| Crystal | Symmetry | Method | Remark | Energy relative to the composition-weighted average of KRuO3 and KFeO3 in their R-3m forms [meV atom⁻¹] |
|---|---|---|---|---|
| RuFeK2O6 | R3m | r²SCAN | doubtful: the cell and its end members may not have kept one structure | -64.80 |